DFT results

| crystal | case | functional | length of the newly formed As–H bond in the product [Å] |
|---|---|---|---|
| bare GaAs(110) slab | etch step *AsH + HF(g) → F (on 1 Ga) + *AsH-H (HF splitting its H-F bond; once the site has reacted with 1 HF), 1.35 nm² cell | r2SCAN+rVV10 | 1.52 |